Simulation summary

We ran r2SCAN on hydrogen interstitial in low-density a-InGaZnO4 with a density of 4.75 g cm⁻³ (charge: -1, species: hydroxyl, metal neighbors of O: Zn 2.00 Å, Ga 2.17 Å, In 2.17 Å, H to next O: 1.93 Å) (remark: a learned potential made the glass; this method's wavenumbers just missed their lab check) and found that its harmonic O-H stretch wavenumber is 3474 cm-1, its O-H bond length is 0.977 Å and its Bader charge of H is 0.59 e.